Co$_2$Y$_2$B$_2$CN [P4mm, No. 99] | DFT (r2SCAN) | maximum sphere-projected spin moment 0.69 μ_B
Pt$_8$Rh$_2$Fe [C2/m, No. 12] | DFT (r2SCAN) | m(Fe) 3.54 μ_B | m(Rh) 0.76 μ_B
NiAg$_2$BaF$_6$ [P2$_1$/c, No. 14] | r2SCAN+U | effective density of states for holes at T = 300 K 2.7e+20 cm⁻³ | energy separation to the next valence band of the same spin 0.00 eV | separation of the valence-band edges of the two spin channels 0.03 eV
Zn4CrSe5 [Cm] | hybrid DFT (HSE06) | theoretical E$_{gap}$ 0.69 eV
C10H14AgNO6S [P21] | r2SCAN+rVV10 | nearest-neighbour Ag–O distance 2.23 angstrom
Bi$_4$Ag$_3$YBa$_2$ [P-4m2, No. 115] | r2SCAN+rVV10 | Ba 5d PDOS at E$_F$ (states/eV/Ba atom) 0.45 | Y 4d PDOS at E$_F$ (states/eV/Y atom) 1.50 | Ag 4d PDOS at E$_F$ (states/eV/Ag atom) 0.032 | Bi 6s PDOS at E$_F$ (states/eV/Bi atom) 0.020 | Bi 6p PDOS at E$_F$ (states/eV/Bi atom) 0.18
Ga$_7$ZnAg$_4$ [P-3m1, No. 164] | DFT (r2SCAN) | density of states at the Fermi energy 0.29 per eV per atom
Y4CuS3 [Cmmm] | DFT (r2SCAN) | ΔH$_f$ -1.75 eV/atom
IrMgSb [Pnma, No. 62] | DFT (r2SCAN) | average QTAIM charge of Mg 1.62 e | average QTAIM charge of Ir -1.78 e | average QTAIM charge of Sb 0.17 e
K$_5$CsO$_2$I$_2$ [Cmmm, No. 65] | r2SCAN+rVV10 | Cs 5p electron count per atom (filled states) 5.9 | DOS-weighted average of E − E$_{VBM}$ over occupied Cs 5p states -9.23 eV | K 3p electron count per atom (filled states) 6.0 | DOS-weighted average of E − E$_{VBM}$ over occupied K 3p states -14.37 eV | O 2p electron count per atom (filled states) 5.4 | DOS-weighted average of E − E$_{VBM}$ over occupied O 2p states -0.67 eV
Pt$_2$PdSc$_3$ [P4/mmm, No. 123] | DFT (r2SCAN) | free-carrier plasma energy without interband screening 6.78 eV | energy of the lowest-lying plasmon 2.63 eV | photon-energy span of the clear window above the plasmon 0.00 eV | plasmonic figure of merit −ε′/ε″ at 633 nm 0.88 | absorptance averaged over the solar spectrum in the opaque limit 35 % | daylight transmittance of a 10 nm film 55 %
Tl$_3$B$_{12}$H$_{12}$Cl [R-3m, No. 166] | DFT (r2SCAN) | electron effective mass for density of states calculations 2.0 mₑ | effective density of states in the conduction band at 300 K 6.9e+19 cm⁻³ | energy separation to the next conduction band 0.26 eV | hole effective mass m$_h$* 2.0 mₑ | m*$_{DOS}$,h 6.3 mₑ | effective density of states for holes at T = 300 K 4e+20 cm⁻³
Sr2IF3 [C2/m] | DFT (r2SCAN) | energy above the convex hull 57 meV per atom | E$_{coh}$ per atom 4.88 eV/atom | ρ$_{calc}$ 4.51 g cm⁻³ | SOC-corrected formation energy -3.631 eV/atom
Pd$_2$LaCaGe$_4$ [Amm2, No. 38] | DFT (r2SCAN) | elastic modulus c$_{44}$ 29.1 GPa | elastic modulus c$_{55}$ 41.3 GPa | elastic modulus c$_{66}$ 33.6 GPa
AuNb$_2$ [P4/nmm, No. 129] | DFT (r2SCAN) | modulus of rigidity 38.7 GPa | modulus of elasticity 109 GPa | Poisson's ratio σ 0.40 | ρ$_{calc}$ 11.9 g cm⁻³ | inverse volume compressibility 187 GPa | universal elastic anisotropy index 1.3
ZrSm$_3$Li$_3$Se$_8$ [R-3m, No. 166] | hybrid DFT (HSE06) (remark: 4f levels left out) | theoretical E$_{gap}$ 1.78 eV